Si, interstitial Zn, charge +1, spin 1/2, about Td symmetry, nucleus: Si with 4 Si at 2.36 to 2.42 Å and 1 Zn at 2.47 Å, 2.47 Å from the atom with the most spin, mean of 4 alike
functional: PBEsol on HSE06 geometries
remark: probably depends on the cell's size; the isotropic part lacks core polarization
²⁹Si a_iso: -48.5 MHz
anisotropic ²⁹Si hyperfine constant b (A∥ = a + 2b): 0.25 MHz

AlAs, interstitial H, charge -1
functional: HSE06 (partly with r2SCAN force constants) + T-matrix
remark: not checked against measurements; the defect's scattering is probably a little low; a weak resonance can come from the cell's size
phonon-scattering resonance frequency f_res: 2.0 THz

clean (0001) surface of ruthenium, inhibitor layer of diethyl disulfide (bound by Et2S2 → 2 C2H5S*), 1.57 nm² cell
functional: r2SCAN+rVV10
remark: this method missed its lab check on layers' densities and losses
reaction energy per molecule for raising the grafting density from 0 to 0.6 nm⁻²: -5.51 eV
reaction energy per molecule for raising the grafting density from 0.6 to 1.3 nm⁻²: -5.22 eV
reaction energy per molecule for raising the grafting density from 1.3 to 1.9 nm⁻²: -5.08 eV
reaction energy per molecule for raising the grafting density from 1.9 to 2.5 nm⁻²: -4.14 eV
reaction energy per molecule for raising the grafting density from 2.5 to 3.2 nm⁻²: -2.22 eV

second intermediate in the aqueous cleavage of the Si-O bond of SiF3-OAs(OH)2 (a cluster model of arsenic-doped oxide) by F⁻, 3 further explicit waters, etchant at 1 mol/L, associative path; at this point: adduct
functional: ωB97M-V/SMD//B3LYP-D4
Wiberg bond index (WBI) for the Si-O bond to the departing group: 0.54
IAO charge on the central Si atom: 1.96 e
IAO charge on the leaving O: -0.94 e

model native oxide of W: a-WO3, 4.1 OH nm⁻², reaction O-H* + Hf(NMe2)4 → O-Hf(NMe2)3* + HNMe2 (Hf(NMe2)4 = tetrakis(dimethylamido)hafnium) at a full inhibitor layer of (dimethylamino)trimethylsilane (bound by SiMe3(NMe2) + H* → SiC3H9* + C2H7N; 2.7 per nm²), 1.46 nm² cell
functional: HSE06-D3(BJ)//r2SCAN+rVV10
remark: not checked against measurements; a surface atom is drawn up, over an unknown barrier; one patch of a glass that a learned potential made
energy change of reaction from isolated reactants to adsorbed products: 0.07 eV
energy of the separated products relative to the separated reactants: 1.06 eV

alpha-quartz SiO2 (P3221), interstitial Si, charge +1, spin 1/2, about C1 symmetry, nucleus: Si with 3 O at 1.59 to 1.62 Å and 1 Si at 2.30 Å, 2.3 Å from the atom with the most spin
functional: PBEsol on HSE06 geometries
remark: the state is in doubt; the isotropic part lacks core polarization
²⁹Si a_iso: -269 MHz
anisotropic ²⁹Si hyperfine constant b (A∥ = a + 2b): -15.7 MHz

HfO2 (P21/c), cleavage fracture on (-111) planes, baddeleyite structure, axes a < b < c, β = 100°, cut between atomic planes 0.67 Å apart, with O outermost on both sides
functional: r2SCAN meta-GGA
rigid decohesion energy at an opening of 0.15 Å: 0.173 J/m²
rigid decohesion energy at an opening of 0.3 Å: 0.543 J/m²
rigid decohesion energy at an opening of 0.4 Å: 0.825 J/m²
rigid decohesion energy at an opening of 0.45 Å: 0.968 J/m²
rigid decohesion energy at an opening of 0.6 Å: 1.378 J/m²
rigid decohesion energy at an opening of 0.8 Å: 1.853 J/m²

free-standing brookite TiO2(210) slab with 4 cation layers, indexed on a 9.2 × 5.4 × 5.1 Å cell, bare
functional: PBEsol on r2SCAN+rVV10 geometries
remark: not checked against measurements; these methods wrongly put other TiO2 phases below rutile
energy above the bulk P42/mnm rutile phase: 182.4 meV per cation
relative energy of the corresponding bulk phase (bulk rutile, P42/mnm, taken as zero): -41.9 meV per cation